Calculated properties

Task: estimate the r2SCAN result for Zn_Si at the extrinsic Frank partial in cubic elemental silicon (Si) [Fd-3m] (Burgers vector 1/3⟨111⟩, line along ⟨110⟩, fault plane (111), core structure: 5/7 ring, with every atom fourfold, one defect per 15.4 Å of line) (remark: not checked against measurements).
Answer: +1/0 charge-state transition energy in the bulk crystal, away from the dislocation, referenced to the bulk valence band edge 0.01 eV, 0/-1 charge-state transition energy in the bulk crystal, away from the dislocation, referenced to the bulk valence band edge 0.16 eV and -1/-2 charge-state transition energy in the bulk crystal, away from the dislocation, referenced to the bulk valence band edge 0.45 eV

Task: estimate the r2SCAN+rVV10 result for the reaction SiH2(g) + Cl* → SiH2Cl* (insertion in a surface bond) at a surface Ge atom on Cl-terminated Ge(001)-(2×1) (surface cell area 2.56 nm²) (remark: other bonds change too).
Answer: ΔZPE‡ from the initial state of the path -0.02 eV

Q: What does PBEsol give for the band of the scissor of CH2 bonded to C and two Rh (mixed with the antisymmetric deformation of CH3 bonded to C; one mode per cell) at the reacting site before the step Et* + H* → C2H6 (earlier: C2H6 dissociates at a bond to H) on adsorbate-free Rh(111) (1.0 nm² supercell) (remark: such values missed their lab check in r2SCAN+rVV10)?
A: The harmonic normal-mode frequency is 1425 cm⁻¹.

Q: What does PBEsol give for migration of the Sn interstitial in rutile germanium oxide (path: the lowest for long-range travel along one line, charge +4) (remark: not checked against measurements)?
A: The lowest eigenvalue of the saddle-point elastic dipole tensor relative to the orientation-averaged ground state (positive for lattice expansion) is -9.7 eV, the middle eigenvalue of ΔP = P_saddle − ⟨P_ground state⟩, with ⟨ ⟩ the average over orientations (positive for lattice expansion) is -6.0 eV and the maximum eigenvalue of the elastic dipole difference P_saddle − ⟨Pgs⟩, with ⟨ ⟩ the average over orientations (positive = expansive) is 11.2 eV.

Task: estimate the r2SCAN result for the 12 O atoms (those within 4 Å of the defect) at interstitial H (charge -1; as H on metal; nearest metals Ga at 1.6 Å, Ga at 2.3 Å, Ga at 2.4 Å, Ga at 2.8 Å and Ga at 3.0 Å) in amorphous oxide of In and Ga in the atomic ratio 1:5 (remark: not checked against measurements; a learned potential made the glass; usually not the lowest form at this charge; without the cell's charged background, about 0.2 eV higher per unit of positive charge).
Answer: average initial-state O 1s core-level binding energy shift relative to the same atoms in the defect-free structure -0.12 eV

Task: estimate the PBE0-D3(BJ)/SMD//B3LYP-D4 with no outer waters result for the aqueous conversion of [Cd(C2O4)2(H2O)2]²⁻ (distorted octahedral, singlet, ligand bound by 4 carboxyl O) to [Cd(C2O4)2(H2O)3]²⁻ (octahedral, singlet, ligand bound by 3 carboxyl O) (balanced by liquid water; ligand, in any protonation state: oxalate) (remark: not checked against measurements).
Answer: standard-state Gibbs free energy change (25 °C) 23.9 kJ/mol

Task: estimate the HSE06 result for a Si vacancy near the interface of HfSiO4 on Si(001) (4.6 Å into the Si from interface 1, the upper (001) face of Si against HfSiO4, at a site bonded to 4 Si) (remark: one site in one model; a nearby site is lower; a lower state of another sort isn't counted; not converged with the cell's size; this method missed its lab check).
Answer: (0/-1) charge transition level above the VBM of amorphous HfSiO4 3.60 eV, Ec − E(0/-1), amorphous HfSiO4 2.30 eV, ε(-1/-2) − E_VBM, Si 1.06 eV, thermodynamic transition level (-1/-2), energy below the conduction band minimum of Si 0.07 eV, (-1/-2) charge transition level above the VBM of amorphous HfSiO4 3.86 eV and Ec − E(-1/-2), amorphous HfSiO4 2.04 eV

Task: estimate the HSE06 result for non-centrosymmetric orthorhombic Pca21 HfO2 with Se on 6.25% of the anion positions (no external stress, supercell composition Hf32O60Se4) (remark: not checked against measurements).
Answer: computed VBM–CBM gap (counting any defect levels) 3.38 eV

Q: What does r2SCAN give for an added Rh atom in a-Y2Si2O7 (in charge state 0, mean value across supercells) (remark: a learned potential made the glass)?
A: The Bader charge of Rh at the start of migration is -0.03 e, the net spin moment at the start of migration is 1 μB, the d_min(Rh–X), X = any atom, migration initial state is 2.09 angstrom and the E_strain(IS) of the amorphous host, migration is 2.21 eV.

Q: What does optB88-vdW//rev-vdW-DF2 give for the reaction Ir(MeCp)(cod)* → Ir(MeCp)* + cod* on Ir(111) precovered with 7.4 O per nm² (1.61 nm² cell, cod: 1,5-cyclooctadiene) (remark: the same calculation in rev-vdW-DF2 missed its lab check on clean surfaces' barriers; DFT didn't follow the whole path; it binds differently on the clean surface; the clean surface's value is doubtful)?
A: The change in apparent activation energy relative to the clean surface, both measured from the gas phase is -0.07 eV.

Q: What does r2SCAN+rVV10 give for polar orthorhombic (Pca21) HfO2 with Sc on 6.25% of the cation sites and Mo on 3.12% of the cation sites (zero pressure, one Hf29Sc2MoO64 SQS)?
A: The effective coordination number of O is 3.4 and the average length of bonds to O is 2.119 angstrom.

Q: What does HSE06 give for a V_O–N complex (2 N in place of 2 O next to the vacancy) near the a-SiO2/a-InGaZnO4 interface in model 2 (depth in a-InGaZnO4 = 3.2 Å, relative to interface 1) (remark: one site in one model; one charge is only metastable; involves a charge at which two N have bonded as N2 or its anion; the defect moves or rebonds away from this site; a nearby site is lower; a lower state of another sort isn't counted; includes a wider rearrangement of the stack; an unsure charge correction; this method missed its lab check)?
A: The (+6/+5) charge transition level above the VBM of amorphous InGaZnO4 is 4.05 eV.

Task: estimate the CCSD(T)//ωB97X-D3(BJ) result for Fe(CO)3⁺ formation from gas-phase FeCl(CO)3 (e⁻ + FeCl(CO)3 → Fe(CO)3⁺ + Cl + 2e⁻) (remark: not checked against measurements; some of this molecule's thresholds have a large triples correction; a ground state's spin is unsure).
Answer: thermochemical threshold Eth(0 K) 10.76 eV

Q: What does r2SCAN give for an O vacancy with added 2 F near the interface of SiO2 on the polar faces of 4H-SiC (model 3) (0.8 Å into the amorphous SiO2 from interface 1, the Si face, (0001), of 4H-SiC against SiO2) (remark: one site in one model; shallow levels aren't counted)?
A: The lowest-energy charge state throughout the 4H-SiC gap is 0.00 e.

Task: estimate the r2SCAN with a full core hole result for an O atom (neighbours Zn at 1.96 Å (which has 5 O), In at 2.09 Å (5 O), In at 2.14 Å (5 O), In at 2.40 Å (6 O)) in amorphous 5:1:6 indium-gallium-zinc oxide (defect-free melt-quenched model 7, after rearrangement to a lower-energy configuration, 1 eV broadening, energies calibrated against the measured peak of ZnO) (remark: not checked against measurements; a learned potential made the glass).
Answer: O K-edge absorption intensity at the top of peak 1 of 5 (as a cross section) 0.78 Mb, O K-edge absorption cross section at the 2nd of 5 peaks 0.76 Mb, O K-edge XAS peak height (absolute cross section, 3rd of 5 peaks) 0.63 Mb, σ_abs at the 4th of 5 O K-edge maxima 0.45 Mb and σ_abs at the 5th of 5 O K-edge maxima 0.36 Mb

Q: What does r2SCAN ΔSCF on r2SCAN+rVV10 geometries give for a Br atom (bonded to 3 Pt of the surface) of reacted HBr (split into Br (on Pt) and H (on Pt)) on adsorbate-free Pt(111) (θ = 0.94 nm⁻²) (remark: not checked against measurements; other products may be lower)?
A: The Br 3d5/2 binding energy shift relative to Br bonded to H in gas-phase HBr (work function of the adsorbate-free surface added) is -2.64 eV, the Br 3d5/2 BE shift, initial-state part (adsorbate-free surface WF added, reference: Br bonded to H in gas-phase HBr) is 1.79 eV and the electronic relaxation part of the work-function-corrected bromine 3d5/2 XPS shift vs. Br attached to H in HBr vapour (Φ of the adsorbate-free surface added) is -4.43 eV.

Q: What does r2SCAN give for P-4m2 GaAlAs2 with 6.8×10²⁰ C atoms/cm³ occupying 6.25% of the Ga positions (ordered alloy, periodically repeated neutral dopants, lattice constants fixed at the undoped r2SCAN values, no SOC) (remark: not checked against measurements)?
A: The computed ⟨E⟩ − Ev of the majority-spin impurity band in the bandgap is 1.04 eV, the computed energy of the in-gap impurity band bottom in the majority-spin channel with respect to the valence band edge is 0.51 eV, the computed energy from the top of the valence band to the top of the majority-spin impurity band within the bandgap is 1.19 eV, the filling fraction of the dopant-induced majority-spin band in the gap is 73 %, the C character of the majority-spin in-gap impurity band is 20 % and the combined contribution of the sites adjacent to the C dopant to the spin-majority defect band in the gap is 35 %.

Task: estimate the DD-PBE0 on HSE06 geometries result for Zr incorporated on the La sublattice next to N incorporated on the O sublattice in hexagonal lanthanum(III) oxide [P-3m1] (charge +3, spin 1/2, on the O site with 4 La at a mean 2.39 Å, about C1 symmetry, nucleus: Zr with 5 O at 2.08 to 2.17 Å and 1 N at 2.25 Å, part of the defect, 2.25 Å from the atom with the most spin) (remark: the isotropic part is numerically unsure by about 3 MHz; the isotropic part lacks core polarization).
Answer: isotropic ⁹¹Zr HFCC 3.72 MHz

Q: What does r2SCAN ΔSCF on r2SCAN+rVV10 geometries give for a C atom (bonded to 3 C and Ru) of intact adsorbed Ru(EtCp)2 on clean (010)-oriented NiSi surface (Pnma convention, b shorter than a and c) (θ = 0.44 nm⁻²) (remark: its lab check passed, but had no case like this; the thin slab distorts; the surface is metastable, as it has a lower form; partly dissociated, with a bond stretched by over 18%)?
A: The C 1s core-level binding energy relative to EF (calibrated against one experimental peak) is 284.75 eV.

Q: What does HSE06 give for Sc incorporated on the Si sublattice next to Al incorporated on the Si sublattice in 4H-carborundum (4H polytype, charge -1, spin 1/2, on the hexagonal site of Si and the quasi-cubic site of Si, about Cs symmetry, nucleus: Si with 4 C at 1.85 to 1.91 Å, 3.36 Å from the atom with the most spin, mean of 2 alike)?
A: The spin density integrated over the atom's Voronoi cell is -0.001 electrons and the p-projected spin magnetization within the atom's PAW sphere is -0.001 electrons.

Task: estimate the ωB97M-V/SMD//B3LYP-D4 result for aqueous H2O2 oxidation, with NH3 participating, of the Si–Ge bond in a cluster mimicking SiGe (SiH(OH)2-GeH3) (3 additional explicit water molecules, 1 M preassociated etchant, stepwise oxidation) (remark: this method missed its lab check; ωB97M-V's barriers for Ge and SiGe are far above those from measured etch rates).
Answer: free energy of activation ΔG_act (25 °C, max. rise from reactants or any prior minimum) 51.9 kJ/mol and log10 of the pseudo-first-order Eyring rate constant per bond in s⁻¹ at 25 °C and 1 mol/L preassociated etchant 3.7

Task: estimate the r2SCAN+rVV10 result for FE-phase ZrO2 (Pca21) with [Al] = 12.5% of cation sites, compensating [V_O] = 3.12% of O sites and the dopants filling consecutive cation c-planes one by one (mechanically free Zr28Al4O62 cell, single-domain switching by way of Pbcm, oxygen traversing the cation layers) (remark: this method missed its lab check; the polar phase is strongly distorted; real films switch at far lower fields).
Answer: intrinsic switching field from the maximum slope of the energy path, forward 14.5 MV/cm and intrinsic Ec from the steepest slope of the path (backward) 14.5 MV/cm

Q: What does RPBE give for an ordered alloy with V on 1 of 16 Mo sites in Mo [Im-3m] (neutral Mo15V cell of symmetry Pm-3m, in tension along [100], other stresses relaxed) (remark: not checked against measurements; earlier instabilities weren't tested)?
A: The theoretical tensile strength, taken at the first true-stress peak is 27.1 GPa and the engineering strain corresponding to the ideal tensile strength is 12.5 %.

Task: estimate the ωB97X-D3(BJ) result for gaseous Cr(CO)5(NCMe) (name: (acetonitrile)pentacarbonylchromium).
Answer: Hirshfeld atomic charge of Cr 0.20 e, lowest net charge of one carbonyl ligand from Hirshfeld population analysis -0.12 e, highest net charge on an individual carbonyl ligand from Hirshfeld population analysis -0.06 e and HPA charge on NCMe 0.17 e